Calculated properties

rev-vdW-DF2 run on tmeda adsorbed on Ni/Si-terminated NiSi(111), tmeda: tetramethylethylenediamine finished: shortest interfacial N–Si bond, adsorbate N to surface Si = 2.11 Å, maximum C–N bond distance in the adsorbate = 1.50 Å, internal C-C bond length of the adsorbate = 1.53 Å